Simulation summary

With r2SCAN+rVV10, we obtain for a (11-20)-oriented ZnFe2 surface (space group P-3m1) a surface energy of 2.2 J/m².
Calculations on GaCoLa2O6 (space group R-3) with r2SCAN yield a theoretical band gap of 1.5 eV.
With r2SCAN+U, with HSE06's ε∞, we obtain for V2Al4O9 (space group P-3c1) a highest vibration at Γ, with the longitudinal shift of 847 cm⁻¹.
Calculations on Cd3SbCl3 (space group Pm) with HSE06 yield a theoretical band gap of 1.4 eV.
Calculations on Ga3InTe4 (space group I422) with HSE06 yield a theoretical least direct gap of 0.36 eV.
With r2SCAN, we obtain for ZnCu2SiTe2Se2 (space group C2) (temperature: 300) a lattice thermal conductivity in its best direction at 300 K by the Boltzmann equation in r2SCAN of 4.31 W/(m K), a mean lattice thermal conductivity with one isotope of each element at 300 K by the Boltzmann equation in r2SCAN of 3.84 W/(m K), a share of the heat-carrying phonons' scattering that is by four-phonon collisions at 300 K by the Boltzmann equation in r2SCAN of 14.0 %, a free path beyond which half of the heat is carried at 300 K by the Boltzmann equation in r2SCAN of 92.2 nm, a lattice thermal conductivity along a at 300 K by the Boltzmann equation in r2SCAN of 3.32 W/(m K) and a lattice thermal conductivity along b at 300 K by the Boltzmann equation in r2SCAN of 3.78 W/(m K).
With r2SCAN+rVV10, we obtain for CuIn2AsTe2 (space group Cm) (temperature: 300, grain: 20) a lattice thermal conductivity along c at 300 K by the Boltzmann equation in r2SCAN of 7.02 W/(m K).
With r2SCAN, we obtain for a (10-17)-oriented Sc8C3N surface (space group R-3m) a surface energy of 1.7 J/m².
Calculations on Al3Mg4 (space group P6/mmm) with r2SCAN+rVV10 yield a bulk modulus of 56 GPa.
With r2SCAN, we obtain for the (121) surface of NaAg3O2 (space group Ibam) (remark: may be polar) a surface energy of 0.8 J/m².
With r2SCAN, we obtain for Pd3LaS4 (space group Pm-3n) a logarithmic mean energy of the phonons that couple in r2SCAN of 13.9 meV, a London penetration depth without defects in r2SCAN of 96 nm, a coherence length without defects in r2SCAN of 563 nm and a product of λ and the phonons' mean square energy in r2SCAN of 189 meV².
With Boltzmann equation in r2SCAN+rVV10, with Hg's mass set to 112.4, we obtain for Hg2MgTe3 (space group Cc) (temperature: 300, mass of: Hg, mass: 112.4) a share of the heat-carrying phonons' scattering that is by four-phonon collisions at 300 K by the Boltzmann equation in r2SCAN, with one element's mass changed of 36.4 %, a free path beyond which half of the heat is carried at 300 K by the Boltzmann equation in r2SCAN, with one element's mass changed of 14.2 nm, a lattice thermal conductivity along a at 300 K by the Boltzmann equation in r2SCAN, with one element's mass changed of 0.59 W/(m K), a lattice thermal conductivity along b at 300 K by the Boltzmann equation in r2SCAN, with one element's mass changed of 0.55 W/(m K) and a lattice thermal conductivity along c at 300 K by the Boltzmann equation in r2SCAN, with one element's mass changed of 0.60 W/(m K).